DFT results

PBEsol run on cubic PrAs (space group No. 225) finished: calculated density = 6.919 g/cm³, mean nearest-neighbor separation = 2.959 Å, unit-cell edge length a = 5.917 Å, ⟨dNN⟩ (Pr site, 6-fold coordination) = 2.959 Å [experiment: density 6.606 g/cm³ (NaCl type), a = 6.01 Å (NaCl type, 298 K)]
PBEsol run on hexagonal SiGe (space group No. 194) finished: calculated density = 4.742 g/cm³, mean nearest-neighbor separation = 2.605 Å, unit-cell edge length a = 3.760 Å, c-axis lattice parameter = 5.761 Å, shortest Si nearest-neighbor distance = 2.605 Å
PBE run on rhombohedral Ru11W (space group No. 155) finished: calculated density = 12.88 g/cm³, mean nearest-neighbor separation = 2.650 Å, unit-cell edge length a = 4.729 Å, c-axis lattice parameter = 25.88 Å, ⟨dNN⟩ (W site, 12-fold coordination) = 2.705 Å
PBEsol run on orthorhombic SnO2 (space group No. 20) finished: calculated density = 3.693 g/cm³, mean nearest-neighbor separation = 1.936 Å, unit-cell edge length a = 5.678 Å, cell parameter along the b axis = 9.822 Å, c-axis lattice parameter = 9.721 Å, ⟨dNN⟩ (Sn site, 4-fold coordination) = 1.944 Å [experiment: SnO2 (tetragonal, P42/mnm): density 6950 kg/m³ (293 K)]
PBEsol run on monoclinic VW3Ta2C6 (space group No. 8) finished: calculated density = 13.72 g/cm³, mean nearest-neighbor separation = 2.178 Å, unit-cell edge length a = 5.853 Å, cell parameter along the b axis = 5.633 Å, c-axis lattice parameter = 7.750 Å, cell angle beta (conventional cell) = 100.9 degrees
PBE run on cubic GaIn3As4 (space group No. 215) finished: calculated density = 5.270 g/cm³, mean nearest-neighbor separation = 2.581 Å, unit-cell edge length a = 6.082 Å, ⟨dNN⟩ (As site, 4-fold coordination) = 2.635 Å
PBEsol run on monoclinic CuNaH2S2 (space group No. 5) finished: calculated density = 2.262 g/cm³, mean nearest-neighbor separation = 1.733 Å, unit-cell edge length a = 8.604 Å, cell parameter along the b axis = 6.577 Å, c-axis lattice parameter = 4.326 Å, cell angle beta (conventional cell) = 113.7 degrees
PBE run on tetragonal NiRu (space group No. 123) finished: calculated density = 10.71 g/cm³, mean nearest-neighbor separation = 2.596 Å, unit-cell edge length a = 2.596 Å, c-axis lattice parameter = 3.677 Å, ⟨dNN⟩ (Ni site, 12-fold coordination) = 2.597 Å
PBEsol run on cubic SnAu2Eu (space group No. 225), -1.2% biaxial strain in the (110) plane finished: calculated density = 12.83 g/cm³, mean nearest-neighbor separation = 2.999 Å, shortest center-to-vertex distance in the Eu coordination polyhedron = 3.024 Å, largest Eu–ligand distance in the first coordination shell = 3.046 Å, (110) out-of-plane strain = 1.470 %
PBE run on tetragonal TaTi2KO6 (space group No. 99) (remark: not the ground state) finished: calculated density = 4.782 g/cm³, mean nearest-neighbor separation = 1.995 Å, unit-cell edge length a = 3.820 Å, c-axis lattice parameter = 9.799 Å, average Ti-site bond length (first coordination sphere) = 2.000 Å
PBEsol run on orthorhombic FePI (space group No. 31) finished: calculated density = 6.814 g/cm³, mean nearest-neighbor separation = 2.341 Å, unit-cell edge length a = 3.540 Å, cell parameter along the b axis = 5.046 Å, c-axis lattice parameter = 5.832 Å, ⟨dNN⟩ (P site, 3-fold coordination) = 2.244 Å
PBE run on Sr2AlNbO6 (space group P4/mmm) finished: calculated density = 5.265 g/cm³, mean nearest-neighbor separation = 2.102 Å, unit-cell edge length a = 3.960 Å, c-axis lattice parameter = 7.867 Å, ⟨dNN⟩ (Al site, 6-fold coordination) = 1.975 Å
PBEsol run on Ni (space group Fm-3m) (remark: doubtful) finished: calculated density = 9.393 g/cm³, mean nearest-neighbor separation = 2.448 Å [experiment: density 8.9 g/cm³ (cubic, 293 K)]
PBE run on orthorhombic GeVCSn (space group No. 25) finished: calculated density = 5.526 g/cm³, mean nearest-neighbor separation = 2.140 Å, unit-cell edge length a = 3.323 Å, cell parameter along the b axis = 3.798 Å, c-axis lattice parameter = 6.054 Å, ⟨dNN⟩ (V site, 2-fold coordination) = 1.919 Å
PBEsol run on CuIn3 (space group P63/mmc) finished: calculated density = 7.820 g/cm³, mean nearest-neighbor separation = 2.825 Å, unit-cell edge length a = 6.778 Å, c-axis lattice parameter = 4.355 Å, shortest Cu nearest-neighbor distance = 2.825 Å
PBEsol run on orthorhombic LaPt2GePb (space group No. 25) finished: calculated density = 12.54 g/cm³, mean nearest-neighbor separation = 2.714 Å, unit-cell edge length a = 4.444 Å, cell parameter along the b axis = 4.459 Å, c-axis lattice parameter = 10.81 Å, average Pb-site bond length (first coordination sphere) = 2.703 Å
PBEsol run on CuAu-I GaAlAs2 finished: calculated density = 4.489 g/cm³, mean nearest-neighbor separation = 2.455 Å, unit-cell edge length a = 4.012 Å, c-axis lattice parameter = 5.666 Å, ⟨dNN⟩ (As site, 4-fold coordination) = 2.456 Å
r2SCAN run on hcp Re finished: calculated density = 21.03 g/cm³, mean nearest-neighbor separation = 2.743 Å, unit-cell edge length a = 2.756 Å, c-axis lattice parameter = 4.469 Å, ⟨dNN⟩ (Re site, 12-fold coordination) = 2.750 Å [experiment: density 21 g/cm³ (hcp, 293 K), a = 2.761, c = 4.458 Å (hcp, 293 K)]
PBE run on trigonal Zn2SnMgO4 (space group No. 156) finished: calculated density = 5.058 g/cm³, mean nearest-neighbor separation = 2.037 Å, unit-cell edge length a = 3.351 Å, c-axis lattice parameter = 11.40 Å, ⟨dNN⟩ (Sn site, 4-fold coordination) = 2.359 Å
PBEsol run on orthorhombic PbBa2As2 (space group No. 36) finished: calculated density = 6.402 g/cm³, mean nearest-neighbor separation = 2.979 Å, unit-cell edge length a = 4.438 Å, cell parameter along the b axis = 20.64 Å, c-axis lattice parameter = 7.156 Å, ⟨dNN⟩ (Pb site, 4-fold coordination) = 2.987 Å
PBEsol run on tetragonal RuZrSr2O6 (space group No. 87) finished: calculated density = 6.019 g/cm³, mean nearest-neighbor separation = 2.109 Å, unit-cell edge length a = 5.628 Å, c-axis lattice parameter = 8.075 Å, ⟨dNN⟩ (Zr site, 6-fold coordination) = 2.064 Å
PBEsol run on rhombohedral SnC (space group No. 160) finished: calculated density = 6.685 g/cm³, mean nearest-neighbor separation = 2.025 Å, unit-cell edge length a = 3.547 Å, c-axis lattice parameter = 35.77 Å, average Sn-site bond length (first coordination sphere) = 2.193 Å
PBEsol run on trigonal ScInN2 (space group No. 156) finished: calculated density = 5.273 g/cm³, mean nearest-neighbor separation = 2.111 Å, unit-cell edge length a = 3.535 Å, c-axis lattice parameter = 5.463 Å, ⟨dNN⟩ (Sc site, 4-fold coordination) = 2.103 Å
PBEsol run on rhombohedral InCuTe2 (space group No. 166) finished: calculated density = 7.507 g/cm³, mean nearest-neighbor separation = 2.821 Å, unit-cell edge length a = 4.061 Å, c-axis lattice parameter = 20.14 Å, ⟨dNN⟩ (In site, 6-fold coordination) = 3.030 Å [experiment: InCuTe2 (chalcopyrite, I-42d): density 6.1 g/cm³]
PBE run on CoPtFe (space group I4mm) finished: calculated density = 13.19 g/cm³, mean nearest-neighbor separation = 2.510 Å, unit-cell edge length a = 2.766 Å, ⟨dNN⟩ (Fe site, 12-fold coordination) = 2.625 Å
PBEsol run on PbCsBrCl2 perovskite (space group No. 123) finished: calculated density = 4.393 g/cm³, mean nearest-neighbor separation = 3.065 Å, unit-cell edge length a = 5.606 Å, c-axis lattice parameter = 5.905 Å, ⟨dNN⟩ (Pb site, 6-fold coordination) = 2.853 Å
PBEsol run on tetragonal Na3Cl2F (space group No. 139) finished: calculated density = 2.290 g/cm³, mean nearest-neighbor separation = 2.480 Å, unit-cell edge length a = 3.823 Å, c-axis lattice parameter = 15.77 Å, average Na-site bond length (first coordination sphere) = 2.592 Å
PBE run on Rb3K3Ag2O2 (space group Pmmm) finished: calculated density = 3.040 g/cm³, mean nearest-neighbor separation = 2.967 Å, unit-cell edge length a = 5.363 Å, cell parameter along the b axis = 5.556 Å, c-axis lattice parameter = 11.39 Å
PBEsol run on tetragonal Ge2TiO6 (space group No. 139) finished: calculated density = 5.857 g/cm³, mean nearest-neighbor separation = 2.066 Å, unit-cell edge length a = 3.381 Å, c-axis lattice parameter = 14.34 Å, ⟨dNN⟩ (Ge site, 8-fold coordination) = 2.066 Å
PBE run on tetragonal Al2Co4NbTi (space group No. 123) finished: calculated density = 6.949 g/cm³, mean nearest-neighbor separation = 2.554 Å, unit-cell edge length a = 4.178 Å, c-axis lattice parameter = 5.893 Å, ⟨dNN⟩ (Co site, 8-fold coordination) = 2.556 Å
PBE run on tetragonal Zr2BiRbO6 (space group No. 123) finished: calculated density = 6.540 g/cm³, mean nearest-neighbor separation = 2.245 Å, unit-cell edge length a = 4.178 Å, c-axis lattice parameter = 8.332 Å, ⟨dNN⟩ (Rb site, 12-fold coordination) = 3.091 Å
PBE run on M-type LuTaO4 (space group C2/c) finished: calculated density = 9.501 g/cm³, mean nearest-neighbor separation = 1.971 Å, unit-cell edge length a = 6.979 Å, cell parameter along the b axis = 10.97 Å, c-axis lattice parameter = 5.070 Å, cell angle beta (conventional cell) = 130.9 degrees [experiment: LuTaO4 (phase not stated): density 9.75 g/cm³]